{"formula": "CuCdO2", "sg": "P4/mmm", "xc": "r2SCAN+U", "G [GPa]": 47, "Young's modulus [GPa]": 128}
{"formula": "AlB₂CrO₆", "sg": "R3̄, no. 148", "case": "temperature: 300", "xc": "Boltzmann equation in the hybrid HSE06", "remark": "without scattering by spins", "HSE06-BTE ⟨κl⟩ at 300 K [W/(m K)]": 39.87, "min. principal κL (300 K, BTE, HSE06) [W/(m K)]": 35.87, "ratio of largest to smallest principal lattice thermal conductivity at 300 K from the phonon Boltzmann equation at the HSE06 level": 1.17}
{"formula": "B₂CZr₂", "sg": "R3̄m, no. 166", "case": "spin-orbit: if heavy", "xc": "DFT-r2SCAN", "minimum over directions of the phonon-limited resistivity ρ at 300 K (r2SCAN, with SOC correction if any) [uOhm cm]": 7.33, "maximum-to-minimum directional resistivity ratio from r2SCAN with any spin-orbit coupling correction": 1.09, "ρph(77 K) from Ziman's formula (r2SCAN, with any SOC correction) [uOhm cm]": 0.36, "phonon-limited temperature coefficient of resistivity α (300 K) [% per K]": 0.528, "Drude momentum relaxation time of electrons at 300 K in r2SCAN, with any spin-orbit coupling correction included [fs]": 37.6, "plasma frequency (r2SCAN, with any SOC correction) [eV]": 4.10}
{"formula": "AlO₂Pt", "sg": "R3̄m, no. 166", "xc": "r2SCAN, from the optical spectrum", "ωp,intra [eV]": 4.85}